First-principles data

formula  system  method  remark  adsorption-induced change in cell dipole moment, positive with the positive end outward [e Å]  shift in the adsorption energy due to zero-point vibrations [eV]  entropy change on adsorption (harmonic approximation, 250 °C, 1 bar) [J/(mol K)]
amorphous Si3N4 with 4.3 NH2 and 4.3 NH per nm²  dicarbonyl(methylcyclopentadienyl)(nitrosyl)molybdenum adsorbed, 1.16 nm² cell  r2SCAN+rVV10  one patch of a glass that a learned potential made; the slab has a lower form  -0.31  0.02  -194